DFT results

formula & space group & case & theory & remark & result \\
\hline
CaGaScZn & - & (110)-oriented slab, about 7 Å thick, with La for the outermost Ca & hybrid DFT (HSE06) & - & work function 3.34 eV \\
Cr$_{2}$Mn & - & (0001)-oriented slab, about 12 Å thick ({111} on the underlying cubic axes), with V for the outermost Cr & hybrid DFT (HSE06) & - & computed band gap 0.00 eV \\
AsCu$_{2}$NiS$_{4}$ & I-42m & Zn at the Cu position ($\mathrm{Zn_{Cu}}$), 1 in 8 & DFT (r2SCAN) & - & density of states within about 0.4 eV of the Fermi level 0.516 states/eV per atom \\
Al$_{6}$CoNi$_{4}$Rh & Pmm2 & neutral missing Ni atom ($\mathrm{V_{Ni}}$) (site 4 of 4), 24-atom cell, from the pure elements & DFT-LDA & doubtful: it includes the strain energy of another functional's geometry & formation energy 1.16 eV \\
AuBaO$_{2}$ (11-20) & R-3m & 4.2 Å film & BEEF-vdW & - & density of states within about 0.2 eV of the Fermi level 1.750 states/eV per atom \\
BaPdAg2 & R-3m & (11-20) surface, 9.3 Å film & HSEsol & - & work function 3.34 eV \\
AlBaPdSr & R3m & - & DFT (PBEsol) & - & formation energy -0.44 eV per atom \\
MgRu2Sn2 & P4/mbm & neutral Ru vacancy, 30-atom cell & DFT (r2SCAN) & - & density of states within about 0.4 eV of the Fermi level 0.364 states/eV per atom \\
C$_{2}$TaZr & R-3m & neutral B interstitial ($\mathrm{B_{i}}$), 32-atom cell & DFT-LDA & - & density of states within about 0.4 eV of the Fermi level 0.283 states/eV per atom \\
ordered In$_{0.2}$Ga$_{0.8}$P$_{0.8}$Sb$_{0.2}$ (100) & Imm2 & 4.0 Å film & DFT (PBEsol) & - & ionization energy 5.41 eV \\
Sr5CaO6 & C2/m & - & DFT (PBEsol) & doubtful & electron effective mass 0.51 electron masses \\
ordered Cd$_{0.5}$Zn$_{0.5}$Se$_{0.875}$Te$_{0.125}$ & P3m1 & Sb at the Se position ($\mathrm{Sb_{Se}}$) (site 7 of 7), 4.76% Sb & HSE12 & - & computed widest gap near the Fermi level 0.848 eV; computed gap between filled and empty levels 0.000 eV; largest spin moment on one atom 0.170 μB \\
chalcopyrite AgAlTe$_{2}$ & - & Rh at the Al position ($\mathrm{Rh_{Al}}$), 1 in 8 & DFT (r2SCAN) & - & lattice constant a 6.340 Å; lattice constant c 12.15 Å; mean distance from the doped site to its 4 nearest neighbours 2.593 Å; change in volume per atom -0.676 % \\
ordered In$_{0.75}$Ga$_{0.25}$Se & P3m1 & - & r2SCAN+rVV10 & doubtful: it includes the strain energy of another functional's geometry & formation energy -0.64 eV per atom \\
Hg$_{2}$Yb & P6/mmm & La at the Yb position ($\mathrm{La_{Yb}}$), 1 in 12 & DFT (r2SCAN) & doubtful: the average over energy may be far from the value at the Fermi level itself, and can even change the other way & density of states within about 0.4 eV of the Fermi level 3.466 states/eV per atom \\
Al2PSb & Fdd2 & - & hybrid DFT (HSE06) & - & lattice constant a 8.231 Å; lattice constant b 8.232 Å; lattice constant c 11.55 Å; density 3.510 g/cm³; mean distance to the nearest neighbour 2.456 Å; mean distance from P to its 4 nearest neighbours 2.392 Å \\
In$_{2}$NP & P3m1 & - & hybrid DFT (HSE06) & doubtful & computed gap between filled and empty levels 0.065 eV \\
Cd$_{6}$HgTe$_{7}$ & R3m & neutral Te antisite on the Cd site ($\mathrm{Te_{Cd}}$) (site 5 of 6), 42-atom cell, from the pure elements & DFT (PBEsol) & - & formation energy 2.14 eV \\
CoFe$_{2}$Ni$_{3}$ (11-20) & P-3m1 & 3.7 Å film & DFT (r2SCAN) & - & magnetic moment 1.76 μB per atom \\
CoRu$_{7}$ (11-20) & P-6m2 & 5.4 Å film & DFT (PBEsol) & - & surface energy 3.67 J/m² \\
Cd$_{2}$HgMg$_{3}$S$_{6}$ & P3m1 & Au at the Hg position ($\mathrm{Au_{Hg}}$), 1 in 4 & M06-SX & - & computed gap between filled and empty levels 0.000 eV \\
ordered InP$_{0.75}$As$_{0.25}$ & P3m1 & neutral P antisite on the As site ($\mathrm{P_{As}}$), 32-atom cell & AM05 & - & computed widest gap near the Fermi level 0.351 eV; computed gap between filled and empty levels 0.351 eV \\
NiSi2 & Fm-3m & Mg substituting for Ni, 1 in 16 & DFT (r2SCAN) & - & lattice constant a 5.436 Å; mean distance from the doped site to its 8 nearest neighbours 2.528 Å; change in volume per atom 3.180 % \\
Cu$_{2}$Se$_{3}$Si & Imm2 & neutral missing Se atom ($\mathrm{V_{Se}}$) (next to 3 Cu and 1 Si), 30-atom cell, from the pure elements & hybrid DFT (HSE06) & doubtful: it includes the strain energy of another functional's geometry & formation energy 2.18 eV \\
In3Se2S & P3m1 & neutral In vacancy (site 1 of 6), 36-atom cell & PBEsol+D3(BJ) & doubtful: the moment doesn't fit the electron count, so bands are partly filled on this k-mesh & net spin moment of the cell 0.556 μB; largest spin moment on one atom 0.088 μB \\
In$_{5}$Sn$_{3}$ & P4/mmm & neutral missing In atom ($\mathrm{V_{In}}$) (site 3 of 3), 32-atom cell & DFT (r2SCAN) & - & mean outward shift of the defect site's first shell of neighbours -0.117 Å; largest shift of a host atom 0.380 Å \\
AgCuFe$_{2}$O$_{4}$ & P-6m2 & neutral Cu antisite on the Fe site ($\mathrm{Cu_{Fe}}$), 32-atom cell & r2SCAN+rVV10 & doubtful & net spin moment of the cell 33 μB; largest spin moment on one atom 4.050 μB \\
fluorite-type F$_{2}$Ra (110) & - & 4.5 Å film & DFT (r2SCAN) & - & surface energy 0.41 J/m² \\
C$_{6}$Mo$_{3}$Si$_{2}$Ti & P3m1 & Zr at the Ti position ($\mathrm{Zr_{Ti}}$), 1 in 4 & r2SCAN+SOC & - & substitution energy 0.55 eV \\
RuCo2Ni2Si10 & I4/mmm & Sn substituting for Si (next to 2 Co, 2 Ni and 6 Si), 5% Sn & rVV10 & doubtful: the cells may differ in a second way, such as a distortion that only some of them made, so their differences needn't come from the stated change & density of states within about 0.4 eV of the Fermi level 0.306 states/eV per atom \\
LaPdSi (110) & I4$_{1}$md & 12.0 Å film & DFT (r2SCAN) & - & mean distance to the nearest neighbour 2.655 Å; distance between the film's outermost nuclei 10.32 Å; shortest distance between two atoms 2.354 Å \\
Ti3Cu2Ga & P4/mmm & (110) surface, 7.9 Å film & PET-OMat-S (machine-learned potential) & - & surface energy 1.61 J/m² \\